Task: estimate the RPBE//rev-vdW-DF2 result for the conversion of adsorbed HCOOH to adsorbed CHOH plus adsorbed oxygen on Ru(0001) covered beforehand by 1.3 DMPD per nm² (1.59 nm² cell, dmpd: 2,4-dimethylpentadienyl).
Answer: forward barrier Ea,fwd, referenced to the adsorbed reactant 0.88 eV